{"compound": "baddeleyite (ZrO2)", "system": "Ga–Cl defect pair (Ga_{Zr}–Cl_{O}), charge +1, spin 1/2, on the O site with 3 Zr at a mean 2.09 Å, about C1 symmetry, nucleus: Cl with 1 Ga at 2.34 Å and 2 Zr at 2.50 to 2.62 Å, part of the defect, 2.87 Å from the atom with the most spin", "method": "PBEsol on HSE06 geometries", "remark": "this charge is never the stable one", "quadrupole coupling eQVzz/h of ³⁵Cl [MHz]": -17.1, "net spin on the atom (in its Voronoi cell) [electrons]": 0.022}
{"compound": "corundum (Al2O3)", "system": "Y–Cl defect pair (Y_{Al}–Cl_{O}), charge +2, spin 1/2, about C1 symmetry, nucleus: Cl with 3 Al at 2.15 to 2.25 Å and 1 Y at 2.55 Å, part of the defect, 6.12 Å from the atom with the most spin", "method": "DD-PBE0 on HSE06 geometries", "remark": "the sign means little, as η is near 1", "quadrupole coupling eQVzz/h of ³⁵Cl [MHz]": 13.9}
{"compound": "4H-SiC", "system": "vanadium substitutional on Si neighboring a Cl substitutional on C, 4H polytype, charge -1, spin 3/2, on the hexagonal site of C and the hexagonal site of Si, about Cs symmetry, nucleus: Cl with 2 Si at 2.19 to 2.20 Å and 1 V at 2.34 Å, part of the defect, 2.34 Å from the atom with the most spin", "method": "r2SCAN on HSE06 geometries", "remark": "the sign means little, as η is near 1", "quadrupole coupling eQVzz/h of ³⁵Cl [MHz]": 19.8}